First-principles data

compound, space group, case, functional, VBM depth below vacuum [eV]
t-ZrO2(100) surface, -, 7.2 Å film, HSE, 7.1
orthorhombic ZnCl2(100) surface, Pna2_1, 6.4 Å film, RPBE, 7.3
trigonal Li2SnN2(11-20) surface, P-3m1, 6.5 Å film, r²SCAN, 4.5
LiSbSe2, P21/m, "(010) surface, 17.2 Å film", revPBE+D3(BJ), 4.7